First-principles data

| crystal | symmetry | functional | energy above hull [meV/atom] | cohesive energy [eV/atom] | density [g/cm³] |
|---|---|---|---|---|---|
| Ag2GaBO4 | I-4 | r2SCAN | 77 | 4.74 | 6.65 |